HSE06 run on orthorhombic ZnPt3La4 [Pmm2], cadmium replacing zinc, site fraction 1/4 finished: near-Fermi-level density of states (DOS, window half-width ≈ 0.4 eV) = 0.642 states/eV per atom
r²SCAN run on tetragonal CoFe3 [I4/mmm], neutral oxygen at an interstitial site, supercell of 32 atoms finished: near-Fermi-level density of states (DOS, window half-width ≈ 0.4 eV) = 0.450 states/eV per atom, spin polarization around the Fermi energy = -31.50 %, net magnetic moment of the simulation cell (spin only) = 76.95 μ_B, largest single-site spin moment (m_max) = 2.831 μ_B
rev-vdW-DF2 run on SrAl12 [I4/mmm] finished: near-Fermi-level density of states (DOS, window half-width ≈ 0.4 eV) = 0.415 states/eV per atom
r²SCAN run on tetragonal Pt5ScP [P4/mmm], neutral scandium on the platinum site (11-fold site), supercell of 28 atoms finished: near-Fermi-level density of states (DOS, window half-width ≈ 0.4 eV) = 0.294 states/eV per atom
r2SCAN+rVV10 run on 1T-SiTe2 [P-3m1] finished: near-Fermi-level density of states (DOS, window half-width ≈ 0.4 eV) = 0.389 states/eV per atom
OFR2 run on VRh3 [Pm-3m] finished: near-Fermi-level density of states (DOS, window half-width ≈ 0.4 eV) = 0.719 states/eV per atom
HSE03 run on orthorhombic AlNb4C2 [Cmcm], indium replacing aluminum, site fraction 1/4 finished: near-Fermi-level density of states (DOS, window half-width ≈ 0.4 eV) = 0.374 states/eV per atom
r²SCAN run on ZrTi3Ge2 [I4mm], neutral N interstitial, 30-atom cell finished: near-Fermi-level density of states (DOS, window half-width ≈ 0.4 eV) = 0.849 states/eV per atom